{"formula": "Si2P2Se", "sg": "Cmc21, orthorhombic", "xc": "r²SCAN", "total magnetic moment per atom [μB/atom]": 0.0}
{"formula": "Fe2Ga2SiN5", "sg": "C2", "xc": "r²SCAN", "total magnetic moment per atom [μB/atom]": 0.0}
{"formula": "Ba2CoNpO6", "sg": "Fm-3m, cubic", "xc": "r²SCAN", "ΔH_f [eV per atom]": -2.9}
{"formula": "TiOs2Si2", "sg": "I4/mmm, tetragonal", "xc": "GGA-PBE", "mass density [g cm⁻³]": 10.37, "formation energy with respect to competing phases [meV per atom]": 282, "atomisation energy per atom [eV per atom]": 6.58, "D(E_F) [per eV per atom]": 0.58}
{"formula": "CaCo4O5", "sg": "C2/c, monoclinic", "xc": "r2SCAN+U", "atomic volume [A^3/atom]": 13}
{"formula": "UWB4", "sg": "Pbam, orthorhombic", "xc": "r²SCAN", "remark": "the magnetic order is undecided", "total magnetic moment per atom [μB/atom]": 0.3}
{"formula": "KLiMn2O4", "sg": "Cmcm, orthorhombic", "xc": "r2SCAN+U+rVV10", "mass density [g cm⁻³]": 4.20, "formation energy with respect to competing phases [meV per atom]": 21}
{"formula": "AcTh2PS4", "sg": "P212121, orthorhombic", "xc": "HSE", "computed band gap [eV]": 1.4}
{"formula": "Li2BaZnAs2", "sg": "C2/m, monoclinic", "xc": "GGA-PBE", "ΔH_f [eV per atom]": -0.8}
{"formula": "KLa2NbO6", "sg": "P21/c, monoclinic", "xc": "r²SCAN", "ΔH_f [eV per atom]": -3.2}
{"formula": "ZnCo3O4", "sg": "Pmn21, orthorhombic", "xc": "r²SCAN", "total magnetic moment per atom [μB/atom]": 0.0}
{"formula": "Mn3CrO6", "sg": "Ia-3, cubic", "xc": "r2SCAN+U", "mass density [g cm⁻³]": 4.97, "formation energy with respect to competing phases [meV per atom]": -22}
{"formula": "LiMnC", "sg": "F-43m, cubic", "xc": "r²SCAN", "atomic volume [A^3/atom]": 10}
{"formula": "ZnGe2P2", "sg": "I41/amd, tetragonal", "xc": "r²SCAN", "first-step gravimetric O2 capacity [%]": 35.2}
{"formula": "Ti6InAlN2", "sg": "P4/mmm, tetragonal", "xc": "r²SCAN", "atomic volume [A^3/atom]": 14}
{"formula": "NaTiO(PO4)", "sg": "Cc, monoclinic", "xc": "r²SCAN", "computed band gap [eV]": 3.6}
{"formula": "Rb2PbCl6", "sg": "Fm-3m, cubic", "xc": "HSE", "computed minimum direct band gap [eV]": 2.29}
{"formula": "YMg3NiSi2", "sg": "P4/nmm, tetragonal", "xc": "GGA-PBE", "mass density [g cm⁻³]": 3.50, "atomisation energy per atom [eV per atom]": 3.64, "D(E_F) [per eV per atom]": 0.38}
{"formula": "CsRuO3", "sg": "P-6m2, hexagonal", "case": "temperature: 800", "xc": "PET-OMat", "average coefficient of linear thermal expansion between 300 K and 800 K from MD simulations using a universal machine-learning potential [×10⁻⁶ K⁻¹]": 35.0, "largest minus smallest linear CTE along the crystallographic axes (300 to 800 K, molecular dynamics with a foundation potential) [×10⁻⁶ K⁻¹]": 40.2}
{"formula": "AgAuI4", "sg": "P21/c, monoclinic", "xc": "optB86b-vdW", "atomic volume [A^3/atom]": 33}
{"formula": "Ni3BP", "sg": "Pnma, orthorhombic", "xc": "r²SCAN", "mass density [g cm⁻³]": 7.22, "formation energy with respect to competing phases [meV per atom]": 215, "atomisation energy per atom [eV per atom]": 4.94, "D(E_F) [per eV per atom]": 0.47}
{"formula": "Ni2Cr2O7", "sg": "P-31m", "xc": "r2SCAN+rVV10", "site magnetic moment (max.) [μB]": 1.47, "J_s [T]": 0.00, "absolute spin polarisation at the Fermi level [%]": 0.0}
{"formula": "kotoite-type Mn3(BO3)2", "xc": "r²SCAN", "ΔH_f [eV per atom]": -2.2}
{"formula": "RbInTe2", "sg": "I4/mcm", "xc": "HSE", "computed minimum direct band gap [eV]": 2.17}
{"formula": "LiCo5", "sg": "C2/m, monoclinic", "xc": "GGA-PBE", "ΔH_f [eV per atom]": 0.1}
{"formula": "Ba2LaSbO6", "sg": "Fm-3m, cubic", "xc": "r²SCAN", "optical dielectric constant calculated with r2SCAN": 3.99}
{"formula": "Mn2Os2Al", "sg": "I4/mmm, tetragonal", "xc": "r²SCAN", "site magnetic moment (max.) [μB]": 3.26, "J_s [T]": 0.00, "absolute spin polarisation at the Fermi level [%]": 0.0, "ferromagnetic stabilization energy relative to the lowest competing magnetic order [meV per magnetic atom]": -127}
{"formula": "Rb2NbBr6Cl", "sg": "Fd-3m, cubic", "case": "spin polarisation off", "xc": "r²SCAN", "bulk elastic modulus [GPa]": 10}
{"formula": "Cu2SnS4", "sg": "R-3m, rhombohedral", "xc": "r²SCAN", "mass density [g cm⁻³]": 4.59, "formation energy with respect to competing phases [meV per atom]": 35, "atomisation energy per atom [eV per atom]": 3.63, "D(E_F) [per eV per atom]": 0.26}
{"formula": "LaOsC2", "sg": "Amm2, orthorhombic", "xc": "r²SCAN", "ΔH_f [eV per atom]": -0.2}
{"formula": "KNdRu4P4", "sg": "P4/mmm, tetragonal", "xc": "r²SCAN", "atomic volume [A^3/atom]": 19}
{"formula": "ZrBeB", "sg": "P63/mmc, hexagonal", "xc": "r²SCAN", "modulus of rigidity (G) [GPa]": 157.3, "modulus of elasticity [GPa]": 364}